First-principles data

Compound & Case & Functional & Remark & Electron-impact ionization rate coefficient (Maxwellian electrons, kT = 2 eV) [m³/s] & Electron-impact ionization rate coefficient (Maxwellian electrons, kT = 3 eV) [m³/s] & Electron-impact ionization rate coefficient (Maxwellian electrons, kT = 5 eV) [m³/s] & Electron-impact ionization rate coefficient (Maxwellian electrons, kT = 10 eV) [m³/s] \\
\hline
gaseous n-C4H10 & name: butane & binary-encounter-Bethe (BEB) theory on G0W0 levels//ωB97X-D3(BJ) & not checked against measurements & 1.5e-16 & 1.7e-15 & 1.3e-14 & 7.8e-14 \\
gaseous SiH(NSi2H6) & name: (disilylamido)hydridosilicon & binary-encounter-Bethe (BEB) theory on G0W0 levels//ωB97X-D3(BJ) & not checked against measurements & 5.3e-16 & 4e-15 & 2.4e-14 & 1.2e-13 \\
gaseous LaCl3 & name: lanthanum trichloride & binary-encounter-Bethe (BEB) theory on G0W0 levels//ωB97X-D3(BJ) & not checked against measurements & 3.9e-16 & 3.6e-15 & 2.4e-14 & 1.2e-13 \\
gaseous IrF2(OH) & name: difluoro(hydroxo)iridium & binary-encounter-Bethe (BEB) theory on G0W0 levels//ωB97X-D3(BJ) & not checked against measurements & 1.6e-16 & 1.5e-15 & 1.1e-14 & 6e-14 \\
gaseous Ni(vtms)(CO)3 & name: tricarbonyl(vinyltrimethylsilane)nickel & binary-encounter-Bethe (BEB) theory on Hartree-Fock orbitals with an ωB97M-V threshold & not checked against measurements; its ionization threshold is unsure & 4.4e-16 & 3.4e-15 & 2.4e-14 & 1.4e-13 \\
gaseous ScCl3(PMe3) & name: trichloro(trimethylphosphine)scandium & binary-encounter-Bethe (BEB) theory on Hartree-Fock orbitals with an ωB97M-V threshold & not checked against measurements & 4.1e-16 & 4e-15 & 2.9e-14 & 1.6e-13 \\
gaseous Hf(NMe2)3(OAc) & name: (acetato)tris(dimethylamido)hafnium & binary-encounter-Bethe (BEB) theory on G0W0 levels//ωB97X-D3(BJ) & not checked against measurements & 1.5e-15 & 9.7e-15 & 5.6e-14 & 2.8e-13 \\
gaseous RuMe & name: methylruthenium & binary-encounter-Bethe (BEB) theory on G0W0 levels//ωB97X-D3(BJ) & not checked against measurements & 1.2e-15 & 6.4e-15 & 2.8e-14 & 1.1e-13 \\
gaseous AlH(OEt) & name: ethoxohydridoaluminium & binary-encounter-Bethe (BEB) theory on G0W0 levels//ωB97X-D3(BJ) & not checked against measurements & 4.9e-16 & 3.2e-15 & 1.8e-14 & 8.5e-14 \\
gaseous O2CH & name: the neutral radical of the formato ligand & binary-encounter-Bethe (BEB) theory on G0W0 levels//ωB97X-D3(BJ) & not checked against measurements & 3.4e-17 & 4.1e-16 & 3.7e-15 & 2.5e-14 \\
gaseous PO2H & name: hydridodioxophosphorus & binary-encounter-Bethe (BEB) theory on G0W0 levels//ωB97X-D3(BJ) & not checked against measurements & 4.1e-17 & 5.3e-16 & 4.9e-15 & 3.2e-14 \\
gaseous SeHPh & name: hydrido(phenyl)selenium & binary-encounter-Bethe (BEB) theory on G0W0 levels//ωB97X-D3(BJ) & not checked against measurements & 8.6e-16 & 5.7e-15 & 3.1e-14 & 1.4e-13 \\
gaseous CuCp(NH3) & name: ammine(cyclopentadienyl)copper & binary-encounter-Bethe (BEB) theory on G0W0 levels//ωB97X-D3(BJ) & not checked against measurements & 1.4e-15 & 7.3e-15 & 3.5e-14 & 1.5e-13 \\
gaseous H3PO3 & name: phosphonic acid & binary-encounter-Bethe (BEB) theory on G0W0 levels//ωB97X-D3(BJ) & not checked against measurements & 7.7e-17 & 8.7e-16 & 7.3e-15 & 4.6e-14 \\
gaseous SnCl2(OtBu) & name: (tert-butoxo)dichlorotin & binary-encounter-Bethe (BEB) theory on G0W0 levels//ωB97X-D3(BJ) & not checked against measurements & 4.7e-16 & 4.3e-15 & 3e-14 & 1.6e-13 \\
gaseous Te(tBu)Cl & name: (tert-butyl)chlorotellurium & binary-encounter-Bethe (BEB) theory on G0W0 levels//ωB97X-D3(BJ) & not checked against measurements & 9.7e-16 & 6.3e-15 & 3.5e-14 & 1.6e-13 \\
gaseous RhS & name: rhodium monosulfide & binary-encounter-Bethe (BEB) theory on G0W0 levels//ωB97X-D3(BJ) & not checked against measurements & 9e-16 & 5.4e-15 & 2.6e-14 & 1e-13 \\
gaseous HfI & name: hafnium monoiodide & binary-encounter-Bethe (BEB) theory on G0W0 levels//ωB97X-D3(BJ) & not checked against measurements & 2.1e-15 & 1e-14 & 4.1e-14 & 1.4e-13 \\
gaseous BiPh2 & name: diphenylbismuth & binary-encounter-Bethe (BEB) theory on G0W0 levels//ωB97X-D3(BJ) & not checked against measurements & 2e-15 & 1.2e-14 & 6.2e-14 & 2.7e-13 \\